Crystal	Symmetry	Functional	Result
MnRuNiAl	No. 216	PBEsol	N(E) within ~0.2 eV of E<sub>F</sub> 0.665 states/eV per atom; average v<sub>F</sub> 1.601 10⁵ m/s; spin polarization near the Fermi level 72.05 %; G<sub>H</sub> 98.22 GPa; Young's modulus (Voigt–Reuss–Hill average) 254.1 GPa; C<sub>11</sub> 286.9 GPa
HfPd<sub>2</sub>Cu	No. 139	rVV10	N(E) within ~0.2 eV of E<sub>F</sub> 0.395 states/eV per atom; average v<sub>F</sub> 5.277 10⁵ m/s